Computed values

Within DFT (r2SCAN), Ca3AgAu2PSb2 (Amm2, orthorhombic) is found to have a crystal density of 7.170 g/cm3, a mean nearest-neighbour distance of 2.818 Å, a lattice constant a of 4.452 Å, a lattice parameter b of 12.69 Å, a unit-cell parameter c of 7.352 Å and a mean Ag–neighbor distance (12 nearest neighbors) of 3.174 Å.